Compound  Symmetry  Case  Theory  Result
SrZr2N3  P-3m1  -  r2SCAN+rVV10  smallest eigenvalue of the plasma frequency tensor 3.44 eV; median-to-maximum ratio of the plasma frequencies along the three principal axes 1; total solar absorptance of a smooth, flat surface 53 %; visible light transmission (VLT) at 10 nm film thickness 86 %; plasmonic quality factor −ε$_{1}$/ε$_{2}$ at 1064 nm 2.51; reflectance at 1064 nm 82 %
Cs$_{2}$SnBr$_{2}$F$_{2}$  Pnma, No. 62  -  DFT (r2SCAN)  mean atomic volume 33.2 A^3/atom
MoS$_{2}$  P6$_{3}$/mmc, No. 194  -  DFT-LDA  magnetic moment 0.00 μB per atom
Zn$_{10}$Si$_{9}$As$_{12}$P$_{4}$Te$_{4}$  I$\bar{4}$, No. 82  gap: HSE06, wavelength: 800, thickness: 500  r2SCAN with spin-orbit coupling, by independent particles and with the shift to HSE06's gap, where absorption reaches 1 per μm  threshold energy hν for an absorption coefficient of 1 per μm including the spin-orbit interaction 2.03 eV
half-Heusler ScPtSb  F-43m  -  AMSET without the carriers' screening of phonons (r2SCAN's bands fitted to HSE06's, with spin-orbit coupling)  POP share of the total hole scattering rate at 300 K (pure crystal) 93 %; AMSET peak σS² along the most favorable axis divided by σS² along the least favorable axis at equal p-type doping and 300 K 1.0; AMSET best-axis power factor S²σ at optimal hole doping at 300 K 25.1 μW/(cm K²); p-type conductivity at p = 10¹⁹ cm⁻³ and 300 K (AMSET) 430 S/cm; AMSET carrier mobility at a p-type doping level of 10¹⁹ cm⁻³ and T = 300 K 269 cm²/Vs
KGa$_{5}$SnAsP$_{5}$  P3m1, No. 156  temperature: 300, mass of: As, mass: 31.0  Boltzmann equation in the hybrid HSE06, with As's mass set to 31  average κ$_{L}$ at 300 K (HSE06 BTE, one element's mass modified) 12.61 W/(m K); κ$_{L}$ along the highest-κ$_{L}$ direction with one element's mass modified (BTE, HSE06, 300 K) 17.71 W/(m K); lattice thermal conductivity along the least conductive direction at 300 K (BTE, HSE06, atomic mass of one element changed) 2.43 W/(m K); lattice thermal conductivity anisotropy ratio κ$_{max}$/κ$_{min}$ at 300 K (BTE, HSE06, one element's mass changed) 7.29; isotopically pure κ$_{lat}$ at 300 K (orientational average, phonon BTE, HSE06, mass substitution on one element) 13.37 W/(m K); phonon ⟨Γ/ω⟩ at 300 K (HSE06, BTE, modified mass for one element) 0.63 %
Ge$_{2}$W$_{3}$O$_{13}$  P1, No. 1  -  DFT (r2SCAN)  mean atomic volume 14.9 A^3/atom
Sc$_{4}$Ru$_{3}$In  P4/mmm, No. 123  -  DFT (r2SCAN)  rigidity modulus 55 GPa; elastic modulus 143 GPa
Pt5SbSe3  Pc  -  DFT (r2SCAN)  rigidity modulus 44 GPa; elastic modulus 120 GPa
Li3ScTi4Co2Ni3Ge5  C2  -  r2SCAN+rVV10  magnetic moment 0.00 μB per atom
TaWSi$_{4}$  P4/mmm, No. 123  -  DFT (r2SCAN)  density ρ 9.48 g/cm^3; energy above the convex hull of competing phases 39 meV per atom; cohesive energy E$_{c}$ 6.11 eV per atom; density of states at the Fermi energy 0.18 per eV per atom
NbSiB  Pmmm, No. 47  -  DFT (r2SCAN)  ρ$_{ph}$(300 K) along the most conductive axis 11.57 uOhm cm